Simulation summary

* O vacancy near the interface of orthorhombic Hf0.5Zr0.5O2(100) on amorphous SiO2, d = 4.6 Å from interface 2 into a-SiO2, local coordination 2 × Si: HSE (remark: one site in one model; a metastable level; not converged with the cell's size; this method missed its lab check) (+2/+1) charge transition level above the VBM of orthorhombic Hf0.5Zr0.5O2 3.63 eV, transition level below conduction band of orthorhombic Hf0.5Zr0.5O2 (+2/+1) 1.94 eV, ε(+2/+1) − E_VBM, a-SiO2 4.19 eV, conduction band minimum of amorphous SiO2 minus the (+2/+1) charge transition level 3.28 eV
* interstitial H near the interface of orthorhombic Hf0.5Zr0.5O2(100) on amorphous Al2O3, 2.5 Å into the amorphous Al2O3 from interface 2, bonded to 1 O at charge +1, bonded to 2 Al at charge -1: HISS (remark: one site in one model; one charge is only metastable; the same calculation in HSE06 missed its lab check) (+1/0) charge transition level above the VBM of orthorhombic Hf0.5Zr0.5O2 6.79 eV